Simulation summary

m-HfO2(-111) carrying 2.3 terminal OH/nm², 2.3 bridging OH/nm² and 2.3 H2O/nm², reaction O-H* + Ti(OiPr)4 → O-Ti(OiPr)3* + iPrOH (first ligand exchange), 1.31 nm² slab cell / r2SCAN+rVV10 / length of the new Ti-O bond in the product 2.05 Å